First-principles data

crystal; symmetry; functional; result
Au5Bi6; C2/m; r2SCAN+rVV10; "mean Bader charge (Au) -0.56 e; mean Bader charge (Bi) 0.46 e"
BaAlSn2; Cmcm; r2SCAN; "mean Bader charge (Ba) 1.27 e; mean Bader charge (Al) 0.87 e; mean Bader charge (Sn) -1.07 e"
indium tin iodide (In3SnI5); C2/c, no. 15; r2SCAN+rVV10; "mean Bader charge (In) 0.64 e; mean Bader charge (Sn) 0.96 e; mean Bader charge (I) -0.58 e"
intermetallic Sr3Pt8Sn; R3m, no. 160; r2SCAN; "mean Bader charge (Sr) 1.38 e; mean Bader charge (Pt) -0.60 e; mean Bader charge (Sn) 0.67 e"
HgNaBF4; C2/m, no. 12; r2SCAN; "mean Bader charge (Na) 0.93 e; mean Bader charge (Hg) 0.05 e; mean Bader charge (B) 2.52 e; mean Bader charge (F) -0.87 e"
PdSiS; Pca21, no. 29; r2SCAN; "mean Bader charge (Pd) -0.44 e; mean Bader charge (Si) 1.36 e; mean Bader charge (S) -0.91 e"
In2Ag2TeSe3; C2, no. 5; r2SCAN+rVV10; "mean Bader charge (Ag) 0.28 e; mean Bader charge (In) 1.06 e; mean Bader charge (Te) -0.48 e; mean Bader charge (Se) -0.74 e"
strontium indium neptunium chloride (SrIn2NpCl8); P2/m, no. 10; r2SCAN+rVV10; "mean Bader charge (Sr) 1.65 e; mean Bader charge (In) 1.04 e; mean Bader charge (Np) 2.16 e; mean Bader charge (Cl) -0.73 e"
barium gallium germanide (BaGa3Ge); I4mm, no. 107; r2SCAN; "mean Bader charge (Ba) 1.25 e; mean Bader charge (Ga) -0.18 e; mean Bader charge (Ge) -0.71 e"
intermetallic Mg3V2Al18; Fd-3m, no. 227; r2SCAN; "mean Bader charge (Mg) 1.51 e; mean Bader charge (V) -0.27 e; mean Bader charge (Al) -0.22 e"
VPO4; Pnma, no. 62; r2SCAN+U; "mean Bader charge (V) 2.04 e; mean Bader charge (P) 3.89 e; mean Bader charge (O) -1.48 e"
intermetallic MoNi2Pd5; Pbam, no. 55; r2SCAN; "mean Bader charge (Mo) 1.02 e; mean Bader charge (Ni) 0.11 e; mean Bader charge (Pd) -0.25 e"
intermetallic Ti3Pd4Au; Pmma, no. 51; r2SCAN; "mean Bader charge (Ti) 1.35 e; mean Bader charge (Pd) -0.85 e; mean Bader charge (Au) -0.66 e"
intermetallic PdPt8In2; Immm, no. 71; r2SCAN; "mean Bader charge (Pd) 0.16 e; mean Bader charge (Pt) -0.29 e; mean Bader charge (In) 1.08 e"
manganese copper zinc nitride (Mn4CuZnN2); Amm2, no. 38; r2SCAN; "mean Bader charge (Mn) 0.94 e; mean Bader charge (Cu) -0.39 e; mean Bader charge (Zn) -0.25 e; mean Bader charge (N) -1.56 e"
Y2RaSi2S8; Cc, no. 9; r2SCAN; "mean Bader charge (Ra) 1.57 e; mean Bader charge (Y) 2.08 e; mean Bader charge (Si) 2.70 e; mean Bader charge (S) -1.39 e"